Simulation summary

compound & system & functional & remark & core-level Al 2p3/2 binding-energy shift (relative to the substrate's own line) [eV] \\
\hline
bare α-Al2O3(0001) & surface Al atom (bonded to 3 O, and to F of the adsorbate; 0.4 Å above the adsorbate-free surface's top heavy atom; one of 2 alike) beside reacted NF3 (split into NO (with O from the slab, with no bond to the surface) and 3 × F (on Al)), coverage 0.73 per nm² & PBEsol ΔSCF on r²SCAN+rVV10 geometries & its lab check passed, but had no case like this; other products may be lower & -0.41 \\